Computed values

Na₂Co₅Mo₄O₁₆Cl₄ (#2)
functional: r²SCAN+U shifted to the HSE06 gap
direct-transition absorption onset at α = 1 × 10⁴ cm⁻¹: 3.72 eV
computed blueshift of the absorption onset from the bandgap: 0.20 eV
direct-transition absorption onset at α = 10 × 10⁴ cm⁻¹: 4.28 eV
direct absorption coefficient at 589 nm: 0.00 per μm
ideal solar cell efficiency for a 0.5 μm thick absorber with direct absorption only: 0.6 %

ScTeSe₄ (#12)
functional: r²SCAN+rVV10
Sc-3d N(E_F) per eV per Sc atom: 0.21
Te-5s N(E_F) per eV per Te atom: 0.27
Te-5p N(E_F) per eV per Te atom: 0.047
Se-4p N(E_F) per eV per Se atom: 0.53

K₂PuBr₅ (#62)
functional: r²SCAN+U
magnitude of m_s(Pu) with SOC: 4.67 μB
total spin magnetic moment with spin-orbit coupling: 4.86 μB per formula unit

Zr₂TiCo₃ (#74)
functional: DFT-r2SCAN
product of resistivity and electron mean free path along the least favourable axis: 15.1 ×10⁻¹⁶ Ω m²
current spin polarisation P: 24 %

Na₆IrO₆(O₂) (#2)
functional: DFT-HSE06
max abs(m) in Ir atomic spheres: 0.83 μB
max abs(m) in O atomic spheres: 0.31 μB

Fr₂NpO₂Br₄ (#14)
functional: r²SCAN+rVV10
ΔH_f: -2.16 eV atom⁻¹

V₄Fe₃Ru (#123)
functional: DFT-r2SCAN
CIE 1976 lightness: 77
CIELAB red-green coordinate a*: 0.00
yellowness (b*): -2
CIELAB chroma: 2

RbTlAgF₃ (#11)
functional: r²SCAN shifted to the HSE06 gap
n_∞: 2.01
clamped-ion dielectric permittivity ε(∞): 4.02
n(589 nm): 2.16
birefringence in the long-wavelength limit: 0.325
birefringence at a wavelength of 589 nm: 0.511
direct-transition absorption onset at α = 1 × 10⁴ cm⁻¹: 3.02 eV

Pd₈InGe₂ (#12)
functional: DFT-r2SCAN
Pd-4d N(E_F) per eV per Pd atom: 0.24
In-5s N(E_F) per eV per In atom: 0.079
In-5p N(E_F) per eV per In atom: 0.40
Ge-4s N(E_F) per eV per Ge atom: 0.072
Ge-4p N(E_F) per eV per Ge atom: 0.44

Ti₅Pt₃O (#193)
functional: DFT-r2SCAN
g(E_F): 0.84 per eV per atom

NbVRh₆ (#123)
functional: DFT-r2SCAN
CIE 1976 lightness: 87
CIELAB red-green coordinate a*: -2
yellowness (b*): 1
CIELAB chroma: 2

Sr₂Rh₄GeAs₃ (#115)
functional: DFT-r2SCAN
elastic stiffness constant C11: 175 GPa
elastic stiffness constant C12: 79.0 GPa
elastic stiffness constant C13: 102 GPa
elastic stiffness constant C33: 173 GPa
elastic stiffness constant C44: 60.0 GPa
elastic stiffness constant C66: 31.9 GPa

BaCuPo2O7 (Ama2)
functional: DFT-r2SCAN
hole effective mass along the c axis: 0.86 mₑ
hole effective mass along a: 1.4 mₑ

Ba2Sr2As2O (I4/mmm)
functional: DFT-HSE06
computed min. direct gap: 1.19 eV
computed E_gap with SO coupling: 1.07 eV
computed minimum vertical band gap in the presence of SOC: 1.07 eV

C₉H₁₄N₂O₂S₂ (#2)
functional: r²SCAN+rVV10
effective mass of electrons at an angle of 15° to the normal of the (100) plane: 1.7 mₑ
effective mass of electrons at an angle of 15° to the crystallographic b axis: 3.1 mₑ

HfGeTe (#129)
functional: r²SCAN+rVV10
ε_2 at 3 eV excluding the intraband (Drude) term: 14
ε_2 at 5 eV excluding the intraband (Drude) term: 16

Cu₂MgGeTe₄ (#121)
functional: GW (G₀W₀@r²SCAN)
renormalisation factor Z at the valence-band maximum: 0.69
quasi-particle pole strength at the conduction band bottom: 0.73

CClF₃ (#36)
functional: DFT-HSE06
computed min. direct gap: 8.40 eV
computed E_gap with SO coupling: 8.40 eV

Zr₂AuGa₃ (#69)
functional: DFT-r2SCAN
σ_abs/V for a small spherical nanoparticle in water at λ = 400–700 nm: 11 μm²/μm³
σ_abs/V for a small spherical nanoparticle in water at λ = 700–1350 nm: 4.5 μm²/μm³

Co₄Ir (#87)
functional: DFT-r2SCAN
Co atomic magnetic moment μ(Co): 2.04 μB
Ir atomic magnetic moment μ(Ir): 0.88 μB

Ca₄Al₃Sn (#25)
functional: DFT-r2SCAN
450 nm reflectance: 43 %
550 nm reflectance: 44 %
633 nm reflectance: 55 %
650 nm reflectance: 55 %

Tl₃BrF₂ (#11)
functional: r²SCAN+rVV10
Tl–F nearest-neighbor distance: 2.43 angstrom
Tl–Br nearest-neighbor distance: 3.13 angstrom

Y₂Pt₄CuP₃ (#115)
functional: DFT-r2SCAN
Y 4d orbital occupancy per atom: 2.1
E_F-referenced center of mass of the occupied Y 4d partial DOS: -3.18 eV
Pt 5d orbital occupancy per atom: 8.8
E_F-referenced center of mass of the occupied Pt 5d partial DOS: -4.32 eV
Cu 3d orbital occupancy per atom: 9.7
E_F-referenced center of mass of the occupied Cu 3d partial DOS: -3.06 eV

Ir₈Cu (#139)
functional: DFT-r2SCAN
bulk modulus: 342 GPa

LaGa₂Al (#12)
functional: DFT-r2SCAN
CIE 1976 lightness: 79
CIELAB red-green coordinate a*: 1
yellowness (b*): -1
CIELAB chroma: 1

Zr2Ir3Al9 (Cmcm)
functional: DFT-r2SCAN
V_zz at the Zr nucleus: -2.17 ×10²¹ V/m²
Zr-site field-gradient asymmetry parameter: 0.20
Zr NQCC (absolute value): 9.23 MHz
highest-frequency Zr NQR line: 2.75 MHz

Hf₅TaFe₆ (#65)
functional: DFT-r2SCAN
V/N: 15.2 Å^3/atom

SrPt₆Ga₄ (#187)
functional: DFT-r2SCAN
ε_2 at 0.5 eV excluding the intraband (Drude) term: 76
ε_2 at 0.75 eV excluding the intraband (Drude) term: 53
ε_2 at 1 eV excluding the intraband (Drude) term: 26
ε_2 at 1.25 eV excluding the intraband (Drude) term: 23
ε_2 at 1.5 eV excluding the intraband (Drude) term: 27
ε_2 at 2 eV excluding the intraband (Drude) term: 19

Y₄NiTe (#62)
functional: DFT-r2SCAN
average Bader volume of Y: 21.3 Å^3
average Bader volume of Ni: 32.4 Å^3
average Bader volume of Te: 39.9 Å^3

K2Ag2TiS4 (P42/mcm)
functional: r²SCAN+rVV10
ab-plane hole mass: 0.53 mₑ
hole effective mass along the c axis: 1.7 mₑ

FeP2O7 (C2/m)
functional: r²SCAN+U shifted to the HSE06 gap
computed blueshift of the absorption onset from the bandgap: 0.07 eV
direct-transition absorption onset at α = 10 × 10⁴ cm⁻¹: 3.50 eV
direct absorption coefficient at 589 nm: 1.3 per μm
ideal solar cell efficiency for a 0.5 μm thick absorber with direct absorption only: 19.7 %

Rb2HgPdCl6 (I4/mmm)
functional: r²SCAN+rVV10
Pd–Cl nearest-neighbor distance: 2.32 angstrom
Hg–Cl nearest-neighbor distance: 2.37 angstrom
Rb–Cl nearest-neighbor distance: 3.66 angstrom